[EAM (force field)] rhombohedral Ti4Mo3 [R-3m, rhombohedral]: lowest optical phonon at the zone centre (negative if imaginary) = 134.6 cm⁻¹
[MACE-MPA-0 (machine-learned potential)] hexagonal YVN2 [P6_3/mmc, hexagonal]: lowest optical phonon at the zone centre (negative if imaginary) = 59.02 cm⁻¹
[PBEsol] Cs2ScCoBr6 [P-3m1]: lowest optical phonon at the zone centre (negative if imaginary) = 30.94 cm⁻¹
[MACE-MPA-0 (machine-learned potential)] monoclinic La2NiPtO6 [P2_1/c, monoclinic]: lowest optical phonon at the zone centre (negative if imaginary) = 72.07 cm⁻¹